DFT results

At the revPBE level, MgSiNSb (P3m1) (+1% uniaxial strain along [0001]) (remark: without LO-TO splitting) shows a highest phonon wavenumber at q = 0 (without LO–TO splitting) of 817 1/cm.